r²SCAN+rVV10 run on Al3Se4 in P-43m finished: width of the transparency window above the lowest plasmon = 1.92 eV, hyperbolic bandwidth = 0.00 eV, chroma √(a*² + b*²) = 24, L* = 27, a* = 1, b* component in CIE L*a*b* color space = -24
r2SCAN run on InZr4S8 in R-3m finished: width of the transparency window above the lowest plasmon = 0.99 eV, hyperbolic bandwidth = 0.48 eV, chroma √(a*² + b*²) = 10, L* = 61.3, a* = 0.00, b* component in CIE L*a*b* color space = -10
r2SCAN run on Y3Zr2N4 in P-3m1 finished: width of the transparency window above the lowest plasmon = 0.00 eV, hyperbolic bandwidth = 0.00 eV, chroma √(a*² + b*²) = 33, L* = 83, a* = -10, b* component in CIE L*a*b* color space = 32
r2SCAN run on SrHf3N4 in R-3m finished: width of the transparency window above the lowest plasmon = 0.46 eV, hyperbolic bandwidth = 0.07 eV, chroma √(a*² + b*²) = 69, L* = 78, a* = 13, b* component in CIE L*a*b* color space = 68